DFT results

Crystal & Space group & Method & Remark & ΔE$_f$ [eV/atom] \\
\hline
PtPdNb$_2$Ge$_2$ & Pmc2$_1$ & MS-B86bl & - & -0.63 \\
In3GaScAlP6 & C2 & DFT (r2SCAN) & - & -0.56 \\
Cu$_2$RhCo$_3$Mo$_2$ & C222 & DFT (r2SCAN) & - & 0.14 \\
SnSrS$_2$ & Pmn2$_1$ & MS-B86bl & doubtful: it includes the strain energy of another functional's geometry & -1.20 \\
ZnNi$_2$Mo & P4/mmm & hybrid DFT (HSE06) & doubtful: it includes the strain energy of another functional's geometry & -0.05 \\
MgZn3S3Te & Pm & DFT-PBEsol & - & -0.84 \\
InGa3N2As2 & Cm & DFT (LDA) & doubtful: it includes the strain energy of another functional's geometry & -0.04 \\
AgCaSb & Pnma & DFT-PBEsol & - & -0.72 \\
Zr$_5$Hf$_4$Mg & P4/mmm & MACE-MPA-0 (machine-learned potential) & - & 0.03 \\
Hf$_2$N$_2$O & P2$_1$/m & DFT-PBEsol & - & -2.21 \\
Mo$_3$Nb & Fm$\bar{3}$m & r²SCAN-L & doubtful: it includes the strain energy of another functional's geometry & -0.09 \\
Al$_2$ZnW & I$\bar{4}$m2 & DFT (LDA) & doubtful: it includes the strain energy of another functional's geometry & -0.11 \\
Mg$_2$SrO$_3$ & Immm & SevenNet-0+D3(BJ) (machine-learned potential) & - & -2.79 \\
Sn2Si4GeC & Pm & PET-OMat-S (machine-learned potential) & - & 0.31 \\
CaMnFeC2 & Fdd2 & DFT-PBEsol & - & -0.23 \\
Zr$_2$Ge & P$\bar{6}$2m & SOGGA & doubtful: it includes the strain energy of another functional's geometry & -0.80 \\
Pb$_2$Cs$_4$Cl$_4$IBr$_3$ & Amm2 & DFT (r2SCAN) & - & -1.81 \\
Ni$_4$SrP$_2$ & Cmmm & DFT (r2SCAN) & - & -0.64 \\
Sr$_2$Ba$_4$N$_3$H$_3$ & C2/m & hybrid DFT (HSE06) & - & -0.54 \\
SrPS$_4$ & P$\bar{1}$ & DFT-PBEsol & - & -0.94 \\
Ca3PdIn3Sn2 & P-62m & DFT-PBEsol & - & -0.64 \\
Mn2Al3Si2 & Cm & hybrid DFT (HSE06) & doubtful: it includes the strain energy of another functional's geometry & 0.19 \\
Ga$_2$Rb$_2$Se$_3$S & P1 & DFT-PBEsol & - & -0.95 \\
Cd$_3$PbSe$_4$ & I$\bar{4}$2m & DFT (r2SCAN) & - & -0.65 \\